Calculated properties

Formula, Case, Functional, Remark, Result
AlN (101̄0) face with all top aluminum sites singly occupied by NH₂ and all top nitrogen sites singly occupied by hydrogen, "surface N atom (bonded to 2 H, and to W of the adsorbate; 2.7 Å above the adsorbate-free surface's top heavy atom) beside reacted WF6 (split into F5H2NW (with NH2 from the slab, on N) and F (on Al)), coverage = 1.08/nm2", r²SCAN ΔSCF on r²SCAN+rVV10 geometries, "its lab check passed, but had no case like this; other products may be lower", initial-state part of the N 1s shift (relative to the substrate's own line) 1.31 eV
amorphous In-Ga-Zn oxide (In:Ga:Zn = 4:1:1), "In atom (bonded to 6 O; 3.51 Å from the defect) at an O vacancy holding one H (charge -1; as H on metal; the missing O was bonded to 3 In; nearest metals In at 2.0 Å, In at 2.1 Å, In at 2.3 Å, In at 3.1 Å and In at 3.3 Å)", LAK on r²SCAN geometries, "such values missed their lab check, which had only other elements; a learned potential made the glass; metals trap two of the electrons, and in HSE06 such forms are almost never as stable as charge +1; includes a lasting rearrangement of the glass", quadrupole coupling C_Q of ¹¹⁵In -193 MHz
amorphous 1:4:1 indium-gallium-zinc oxide, "O atom (bonded to 1 In and 2 Ga; 2.91 Å from the defect) at an O vacancy (charge +2; the missing O was bonded to 1 Ga and 2 Zn; nearest metals Ga at 2.2 Å, Zn at 2.4 Å, Zn at 2.6 Å, Ga at 3.2 Å and Ga at 3.5 Å)", r2SCAN meta-GGA, such values missed their lab check; a learned potential made the glass; includes a lasting rearrangement of the glass, quadrupole coupling C_Q of ¹⁷O 5.04 MHz; field-gradient asymmetry η 0.60
"hydroxylated monoclinic HfO2(-111), with 2.3 terminal OH and 2.3 bridging OH per nm²", "C atom (in C2H6GaO; bonded to 3 H and C) of the adsorbed product of the step O-GaEt2* + H2O → O-GaEt(OH)* + C2H6 (earlier: GaEt3 binds at O-H and loses Et as C2H6), coverage 0.76 per nm²", HSE06 ΔSCF on r²SCAN+rVV10 geometries, not checked against measurements; the product may have lower forms, core-level C 1s binding-energy shift (relative to C bonded to 3 H and C in gaseous GaEt3) -0.15 eV
Y on Pd's site in amorphous Pd80Si20, mean over sites, r2SCAN meta-GGA, not checked against measurements; a learned potential made the glass, substitution energy (against bulk Y and bulk Pd) -1.58 eV
Pt(001) top electrode / P4mm BaTiO₃(001) / SrO-terminated SrRuO₃(001) bottom electrode stack under short-circuit conditions, "17 cation planes thick, ending in TiO2, cubic perovskite SrRuO3 and fcc Pt strained to fit the film, abrupt single-domain model, polarized away from the top interface, at the interface that the polarization points away from", r²SCAN+rVV10, not checked against measurements, distance from the film's outermost cations to the electrode's first plane 2.16 Å; buckling of the electrode's first plane 0.00 Å; Bader charge of the nearer half of the electrode 0.39 e/nm²; mean Bader charge of the film's outermost O -1.14 e; greatest height of the film's O beyond its outermost cations 0.05 Å
clean Ru(101̄0), "etch step HF(g) → F (on 1 Ru) + H (on 3 Ru) (HF breaking its H-F bond), 0.92 nm² slab cell", r²SCAN+rVV10, r2SCAN+rVV10's magnetism here may be an artefact, F-H distance at the transition state (a bond that the reaction breaks) 1.25 Å; lower bound on the transition state's imaginary frequency 1220 cm-1
solid Zn(C8H14NO)2 (C8H14NO has SMILES CCCN=C(C)C=C(C)[O-]), "molecules packed in space group C2, Z(primitive) = 2", r²SCAN+rVV10//rev-vdW-DF2, the same calculation in rev-vdW-DF2 missed its lab check on differences between like compounds, sublimation enthalpy at 298 K 145.5 kJ/mol